Computed values

At the MACE-MPA-0+D3(BJ) (machine-learned potential) level, AsBrTe (space group P63mc) shows a cell volume per atom of 29.9 A^3/atom.
At the r²SCAN+D3(BJ) level, GeSc2SiTe6 (space group R3) shows a lowest optical phonon frequency at Γ (imaginary shown as negative) of 61.02 1/cm.
At the HSE06 hybrid DFT level, BiNaO6Sc2 (space group R3) (at 4 GPa) shows a volume strain εV of -2.923 %.
At the HSE06 hybrid DFT level, Ba2F2Te2Zn (space group P-4m2) (under +1.12% shear between [001] and [100]) shows a calculated smallest direct gap of 2.399 eV.
According to DFT (PBEsol), hexagonal diamond (C) has an elastic stiffness constant C44 of 461.8 GPa, a highest Γ-point phonon frequency of the simulation cell of 1311 1/cm, a polycrystalline Poisson's ratio ν (Hill average) of 0.077, a longitudinal sound velocity vl (polycrystalline) of 18.12 km s⁻¹, a polycrystalline shear wave velocity of 12.27 km s⁻¹ and a ΘD (elastic) of 2239 K. When C (diamond, Fd-3m) is measured, the Poisson's ratio is 0.07 (CVD), the longitudinal speed of sound is 18.3 km/s (average longitudinal velocity), the transverse speed of sound is 12.3 km/s (derived from measured elastic constants) and the Debye temperature is 2240 K.
At the r2SCAN meta-GGA level, GaAlO2 (space group R-3m) (-1.2% uniaxial strain along [1-100]) (remark: without LO-TO splitting) shows an ω_max(Γ) of 730 1/cm.
According to WC, AlHg3La (space group I4mm) has a mean density of states in a window of roughly ±0.2 eV centred on EF of 0.431 states/eV per atom.
At the vdW-DF3-opt1 level, AuCa2Ga (space group Fm-3m) shows a formation enthalpy of -0.65 eV/atom.
According to DFT (PBEsol), CdPt6Rh3Zn2 (space group C2/m) has a mean density of states in a window of roughly ±0.4 eV centred on EF of 0.765 states/eV per atom, a Voigt–Reuss–Hill shear modulus of 95.69 GPa, a VRH-averaged elastic modulus E of 253.6 GPa, a highest Γ-point phonon frequency of the simulation cell of 222.7 1/cm, a mixing energy relative to RhPt2Zn and RhPt2Cd in the Cmmm structure of 5.181 meV atom⁻¹ and a polycrystalline Poisson's ratio ν (Hill average) of 0.325.
At the rev-vdW-DF2 level, IrNiRu (space group I4mm) shows a formation enthalpy of 0.06 eV/atom.
According to HSE06 hybrid DFT, Si3Sn (space group R-3m) (-1.5% equibiaxial strain in (0001)) has a calculated electronic band gap of 0.53 eV.
According to DFT (PBEsol), BaCdMoO6Sr (space group F-43m) (constrained to the BaSrZnMoO6 lattice) has a calculated smallest direct gap of 2.208 eV.
At the PET-MAD-S 1.6+D3(BJ) (machine-learned potential) level, In4AlGaP2As4 (space group Cm) shows a cell volume per atom of 25.3 A^3/atom.
At the DFT (PBEsol) level, GePbZr4 (space group Imma) shows a lowest optical phonon frequency at Γ (imaginary shown as negative) of 53.11 1/cm.
According to DFT-LDA, CoHfRuZn (space group F-43m) has a cell volume per atom of 13.6 A^3/atom.
At the DD-RSH-CAM level, ClGaSe (space group P21/m) shows a calculated electronic band gap of 4.08 eV.